Simulation summary

1. TiNbW4N6 (Pmm2), neutral Ti vacancy, 48-atom cell: r2SCAN meta-GGA density of states within about 0.4 eV of the Fermi level 0.346 states/eV per atom
2. monoclinic Pt2IrRuLa8 (P2/m): DFT (PBEsol) density of states within about 0.4 eV of the Fermi level 1.051 states/eV per atom
3. cubic IrNb3 (Pm-3n), Co_Ir, site fraction 1/8: r2SCAN meta-GGA density of states within about 0.4 eV of the Fermi level 0.724 states/eV per atom
4. rhombohedral Pd9Te17N (R3m): HSE06 hybrid DFT density of states within about 0.4 eV of the Fermi level 0.383 states/eV per atom